[ωB97X-D3(BJ)] vapor-phase conversion of TiBr4 and In(CH3)3 into Ti(CH3)Br3 and In(CH3)2Br by exchange of ligands: ΔS‡ for the singlet path at 298 K and a pressure of 1 bar, referenced to separated reactants = -187.4 J/(mol K), ΔZPE‡ (singlet path, relative to separated reactants) = 5.3 kJ/mol